- BaGa3Mg (I4mm): PET-OMAD-S (machine-learned potential) formation energy -0.3 eV/atom
- RuCuAl2 (Fm-3m, #225): GGA-PBEsol volume 13 Å³/atom
- ordered Fe2Sb0.75As0.25 (I4mm, #107): GGA-PBEsol calculated band gap 0.0 eV
- In2AlAs2Bi (Imm2, #44): GGA-PBEsol (remark: metallic, and in good metals electrons carry most of the heat; the lattice part leaves out scattering by electrons, so may be too high) lowest optical phonon at the zone centre (negative if imaginary) 30.17 cm⁻¹, mean lattice thermal conductivity at 300 K 6.496 W/(m K), mean lattice thermal conductivity at 300 K with a single isotope of each element 6.500 W/(m K)
- LaEuPd6Au4 (Immm, #71): HSE net magnetic moment 0.6 μB/atom
- Cd4HgS4Te (Imm2), +1% biaxial strain in the (001) plane: Stillinger-Weber (force field) volume 27 Å³/atom
- Ti2Co (I4/mmm), at 2 GPa: HSE density of states within about 0.2 eV of the Fermi level 0.544 states/eV per atom, spin polarisation near the Fermi level 13.20 %, largest spin moment on one atom 1.638 μB
- GeSn4C (Cm, #8), under 4.5 GPa: HSE calculated band gap 0.0 eV